Simulation summary

When cubic BaZrO3 (Pm-3m) is calculated with HSEsol (remark: the highest polar mode's), the TO phonon at Γ is 519 cm⁻¹.

When monoclinic gallium sesquisulfide (Cc) is calculated with r²SCAN (remark: the highest polar mode's), the TO phonon at Γ is 404 cm⁻¹. In the lab, Ga2S3 (γ, F-43m) shows a zone-centre TO phonon of 315 cm⁻¹ (298 K, infrared reflectivity).

When caesium hexafluorohafnate (Cs2HfF6) (P-3m1) is calculated with r2SCAN0 (remark: the highest polar mode's), the TO phonon at Γ is 481 cm⁻¹.

We ran HSEsol on xenotime erbium orthophosphate (remark: the highest polar mode's) and found that its TO phonon at Γ is 1096 cm⁻¹.

We ran PBE0 on rutile stannic oxide (P4_2/mnm) (remark: the highest polar mode's) and found that its TO phonon at Γ is 600 cm⁻¹.

When MgO (Fm-3m) is calculated with PET-OMAD, harmonic, on a structure that the potential relaxed and DFT didn't, the TO phonon at Γ is 400 cm⁻¹. Measurements on MgO (Fm-3m) find a zone-centre TO phonon of 398 cm⁻¹ (table mostly at 300 K).

We ran r2SCAN+D3 on B1 potassium fluoride and found that its TO phonon at Γ is 203 cm⁻¹. In the lab, it shows a zone-centre TO phonon of 190 cm⁻¹ (cubic).

We ran HSE on antifluorite dimagnesium silicide and found that its TO phonon at Γ is 282 cm⁻¹. In the lab, it shows a zone-centre TO phonon of 278 cm⁻¹ (infrared absorption maximum).

We ran revPBE on spinel tricobalt tetraoxide (remark: the highest polar mode's) and found that its TO phonon at Γ is 571 cm⁻¹.

We ran GGA-PBE on zircon-type holmium orthophosphate (remark: the highest polar mode's) and found that its TO phonon at Γ is 1013 cm⁻¹.

We ran BEEF-vdW on ceria (CeO2) (Fm-3m) and found that its TO phonon at Γ is 245 cm⁻¹. In the lab, CeO2 (Fm-3m) shows a zone-centre TO phonon of 275 cm⁻¹ (F1u mode).

We ran rVV10 on rock-salt silver(I) bromide and found that its TO phonon at Γ is 84.0 cm⁻¹. Experiment gives it a zone-centre TO phonon of 80 cm⁻¹ (infrared reflectivity oscillator fit).

When B1 cadmium(II) oxide is calculated with vdW-DF2, the TO phonon at Γ is 210 cm⁻¹. In experiments on it, the zone-centre TO phonon is 32.5 meV.

When NGO (NdGaO3) (Pnma) is calculated with r2SCAN+rVV10 (remark: the highest polar mode's), the TO phonon at Γ is 610 cm⁻¹.

When Mg3Al2Si3O12 (Ia-3d) is calculated with r2SCAN+D4 (remark: the highest polar mode's), the TO phonon at Γ is 984 cm⁻¹.

We ran HSE on xenotime thulium orthophosphate (remark: the highest polar mode's) and found that its TO phonon at Γ is 1081 cm⁻¹.

When gurimite (barium orthovanadate) is calculated with r2SCAN+rVV10 (remark: the highest polar mode's), the TO phonon at Γ is 875 cm⁻¹.

When zircon-type ScPO4 (I41/amd) is calculated with r2SCAN+D4 (remark: the highest polar mode's), the TO phonon at Γ is 1079 cm⁻¹.

When Bi2Mo2O9 (P21/c) is calculated with r²SCAN (remark: the highest polar mode's), the TO phonon at Γ is 922 cm⁻¹.

We ran HSE06+D3 on spinel ZnGa2O4 (Fd-3m) (remark: the highest polar mode's) and found that its TO phonon at Γ is 577 cm⁻¹.

We ran RPBE on calcite-type FeBO3 (R-3c) (remark: the highest polar mode's) and found that its TO phonon at Γ is 1128 cm⁻¹.

When zincochromite (zinc chromite) is calculated with revPBE (remark: the highest polar mode's), the TO phonon at Γ is 556 cm⁻¹.

We ran r2SCAN0 on perovskite rubidium cobalt trifluoride (remark: the highest polar mode's) and found that its TO phonon at Γ is 401 cm⁻¹.

When terbium orthophosphate (TbPO4) (I4_1/amd) is calculated with r2SCAN+D4 (remark: the highest polar mode's), the TO phonon at Γ is 1061 cm⁻¹.

When zinc-blende HgSe (F-43m) is calculated with r2SCAN+D4, the TO phonon at Γ is 119 cm⁻¹. In experiments on it, the zone-centre TO phonon is 121 cm⁻¹ (cubic).

We ran rev-vdW-DF2 on rock-salt niobium(IV) carbide (Fm-3m) and found that its TO phonon at Γ is 529 cm⁻¹. Experiment gives it a zone-centre TO phonon of 17 THz (zone-centre optical mode, TO and LO not distinguished).

We ran r2SCAN+D4 on zinc-blende InP (F-43m) and found that its TO phonon at Γ is 300 cm⁻¹. Experimentally, InP (F-43m) has a zone-centre TO phonon of 303.3 cm⁻¹ (zincblende, 300 K).

We ran PBEsol+U, on the crystal relaxed again in that, with a U of 2.8 eV on Cr on spinel cadmium dichromium tetraoxide (Fd-3m) (remark: the highest polar mode's) and found that its TO phonon at Γ is 586 cm⁻¹.

We ran r2SCAN+D3 on YAG (Y3Al5O12) (Ia-3d) (remark: the highest polar mode's) and found that its TO phonon at Γ is 799 cm⁻¹.

When zinc tungsten oxide (ZnWO4) (P2/c) is calculated with r2SCAN0 (remark: the highest polar mode's), the TO phonon at Γ is 908 cm⁻¹.

When zinc-blende ZnSe (F-43m) is calculated with revTPSS, the TO phonon at Γ is 199 cm⁻¹. As measured, it has a zone-centre TO phonon of 209 cm⁻¹ (zincblende, bulk sample).

We ran r2SCAN+D3 on rubidium hexafluorozirconate (Rb2ZrF6) (P-3m1) (remark: the highest polar mode's) and found that its TO phonon at Γ is 503 cm⁻¹.